According to r²SCAN with HSE06 band edges, VPt2 on SiGe(110) (remark: this method failed its lab check) has an n-type SBH of 0.93 eV and a p-type SBH of 0.11 eV.
According to r²SCAN with hybrid band edges, a-La0.8Si0.2O0.97N0.42/4H-SiC (remark: a learned potential made the glass; this method failed a lab check: barrier for electrons) has an electron injection barrier of 0.295 eV.
According to r²SCAN with HSE06 band edges, Nb3Rh on c-BN(001) (remark: this method failed its lab check) has an n-type SBH of 3.37 eV and a p-type SBH of 2.41 eV.
At the r²SCAN with HSE06 band edges level, a film of In on AlN(10-10) (remark: this method failed its lab check) shows an n-type SBH of 2.39 eV and a p-type SBH of 3.22 eV.
According to r2SCAN, Sb in place of Si at the interface of MoSi2(001) on Si(110) (1.59×10¹⁴ per cm²) (remark: an idealized interface; this method failed its lab check) has an electron Schottky barrier height of 0.37 eV and a Schottky barrier height to p-type material, φ_Bp of 0.41 eV.
At the r2SCAN level, the interface of Ti(0001) on 4H-SiC(0001) (remark: the cell has a built-in field; an idealized interface; this method failed its lab check on Si and Ge) shows an electron Schottky barrier height of 0.95 eV and a Schottky barrier height to p-type material, φ_Bp of 1.65 eV.
At the r²SCAN with HSE06 band edges level, a film of Hf2Si on Si(111), with segregated La (remark: this method failed its lab check) shows an n-type SBH of 0.45 eV and a p-type SBH of 0.67 eV.
At the r²SCAN with HSE06 band edges level, a film of MoSi2 on Si(111), with segregated Au (remark: this method failed its lab check) shows an n-type SBH of 0.84 eV and a p-type SBH of 0.28 eV.
At the r²SCAN with HSE06 band edges level, a film of YCu2 on AlN(0001) (remark: this method failed its lab check) shows an n-type SBH of 2.64 eV and a p-type SBH of 2.97 eV.
At the r²SCAN with HSE06 band edges level, a film of FeGe on InP(001) (remark: this method failed a lab check: a barrier's change between two contacts on one III–V crystal; this method failed a lab check: a barrier's change between two nitrides or other such compounds on Si or Ge) shows an n-type SBH of 0.38 eV and a p-type SBH of 0.95 eV.
According to r²SCAN+rVV10 with HSE06 band edges, Fm-3m Rh(110) on F-43m AgI(110) (remark: this method failed a lab check: a barrier's change between two metals on one substrate) has an n-type SBH of 2.16 eV and a p-type SBH of 0.11 eV.
According to r²SCAN with HSE06 band edges, Pd3B on 4H-SiC(000-1) (remark: this method failed its lab check) has an n-type SBH of 1.36 eV and a p-type SBH of 1.78 eV.
According to r²SCAN with HSE06 band edges, HfMo2 on 4H-SiC(000-1) (remark: this method failed its lab check) has an n-type SBH of 1.56 eV and a p-type SBH of 1.57 eV.
According to r²SCAN+rVV10 with HSE06 band edges, a film of P-3m1 TiTe2(0001) on P42/mnm MnF2(100) (remark: this method failed a lab check: a barrier's change between two metals on one substrate) has an n-type SBH of 2.89 eV and a p-type SBH of 1.93 eV.
At the r²SCAN+rVV10 with HSE06 band edges level, a film of P-6m2 TaN(10-11) on P2/c YTaO4(010) (remark: this method failed a lab check: a barrier's change between two metals on one substrate) shows an n-type SBH of 0.35 eV and a p-type SBH of 5.28 eV.
According to r²SCAN with HSE06 band edges, ZrNi2Si2 on GaN(10-10) (remark: this method failed its lab check) has an n-type SBH of 0.71 eV and a p-type SBH of 2.44 eV.